DFT results

Na2ThBr5Cl (space group Cm) / HSE06+D3(BJ) / mean atomic volume 30.9 Å³ per atom
chalcopyrite AlAgS2 / r2SCAN+D3(BJ)-ATM / formation energy per atom -0.96 eV per atom
AlGaInBAs4 (space group I-4, tetragonal) / PBEsol / m_e* 0.10 m_e
ordered Sr0.25Ca0.75Cl2 (space group Pm-3m, cubic) / rVV10 / m_e* 0.75 m_e